Computed values

1. AgAlSeS (Cc): HSE06 with spin-orbit coupling where it matters, averaged at 300 K, over all directions average hole effective mass (HSE06) 1.18 m_e
2. LaYO2 (R-3m), (10-11) surface plane: r2SCAN surface energy per unit area 0.84 J/m^2
3. RhSbSe (P213): HSE06 with spin-orbit coupling where it matters, over all directions CBM effective mass 1.81 m_e
4. La3GaO (Pm-3m): r2SCAN theoretical density 6.65 g/cm3, energy relative to the most stable decomposition products 7 meV/atom, atomisation energy per atom 5.02 eV per atom, density of states at the Fermi energy 0.54 per eV per atom
5. CdSbSe2Cl (Pnma): r²SCAN+rVV10, without spin-orbit coupling, over all directions CBM effective mass 0.36 m_e
6. NdFe5Ga7 (Imm2): r²SCAN+DMFT at 600 K with a fixed double counting, paramagnetic, from the conductivity under 0.5 eV DMFT plasma energy from the partial conductivity sum rule with a cutoff of 0.5 eV 3.76 eV
7. CaMnFeSi2 (I-4m2): r2SCAN theoretical density 4.20 g/cm3, energy relative to the most stable decomposition products 61 meV/atom, atomisation energy per atom 4.26 eV per atom, density of states at the Fermi energy 0.44 per eV per atom
8. Pd13Te2 (C2/m), (131) surface plane: r2SCAN work function 4.97 eV
9. HfZrO (P21/c): isotropic Eliashberg theory in r²SCAN isotropic Eliashberg T_c (r2SCAN) 0.0 K
10. Pb5V3O12 (P63/m), gap: own, wavelength: 193, period: 100, width: 30, height: 150: Meep, on r²SCAN wire-grid PER at 193 nm 34.3 dB, transmission of the wire grid at 193 nm 23 %
11. Zr5Pb3 (P63/mcm): r2SCAN theoretical density 9.47 g/cm3, energy relative to the most stable decomposition products -15 meV/atom, atomisation energy per atom 4.98 eV per atom, density of states at the Fermi energy 0.54 per eV per atom
12. InGaTe3 (Cc): full matrix elements in PBEsol, on HSE06's bands electron mobility μ_e (full matrix elements) 190 cm2/V·s, mobility of holes computed using the full matrix elements 160 cm2/V·s
13. MgAlCrS4 (Pnma), temperature: 300: Boltzmann equation in r²SCAN+rVV10 (remark: without scattering by spins) r²SCAN+rVV10 κ_l,avg at room temperature 8.11 W/(m K), minimum principal component of κ_ph(300 K) from the BTE at the r²SCAN level 5.25 W/(m K), ratio of largest to smallest principal lattice thermal conductivity at room temperature from the phonon Boltzmann equation at the r²SCAN level 1.88
14. wurtzite-stannite Cu2MgSiS4: r²SCAN+rVV10 ΔE_f -0.85 eV per atom
15. Ba3SbO (Pm-3m): r²SCAN+rVV10 ΔE_f -1.81 eV per atom
16. kesterite Cu2ZnGeS4: r2SCAN net magnetic moment μ 0.00 μB/atom
17. Zn2ZrO4 (P4322): HSE06 net magnetic moment μ 0.00 μB/atom
18. LaIr2O6 (P-31m), (2-1-12) surface plane: r2SCAN surface energy per unit area 1.21 J/m^2
19. LiBC (P63/mmc): r²SCAN with the gap of HSE06, with independent particles k_film(248 nm) 1.26, film RI at 248 nm 1.97
20. ZnBeO2 (I-42d): Boltzmann equation in the hybrid HSE06 ratio of coherences' conductivity κ_C to total lattice thermal conductivity at room temperature (Boltzmann equation, HSE06) 1.21 %, max-to-min anisotropy ratio of the phonon thermal conductivity at room temperature from HSE06 BTE calculations 1.16, lattice thermal conductivity along the least conductive direction at room temperature (BTE, HSE06) 23.82 W/(m K), average phonon broadening relative to mode frequency at room temperature from the BTE with the HSE06 hybrid functional 0.88 %, Tr(κ_ph)/3 at room temperature at the HSE06 level 26.32 W/(m K)
21. orthorhombic perovskite SrZrO3 (Pnma): G0W0 with spin-orbit coupling theoretical band gap 5.89 eV
22. α-quartz-type GaAsO4 (P3121): HSE06 theoretical E_g (direct) 5.49 eV
23. CdSe (P63mc), (11-22) surface: r2SCAN surface energy per unit area 0.47 J/m^2
24. rock-salt TiC (Fm-3m), element: Ti: r²SCAN, harmonic 1D u_rms(Ti) at 298 K (r2SCAN) 0.049 Å